Simulation summary

Formula  System  Functional  Remark  Back-bond scission count per cell
initially bare W(110), after adsorbing 7.1 N per nm²  0.85 nm² cell  r²SCAN+rVV10  -  0
Ag(111) + 6.9 S/nm² (adsorbed on the bare surface)  0.86 nm² cell  r²SCAN+rVV10  a rebuilt layer, which a real surface needn't reach  19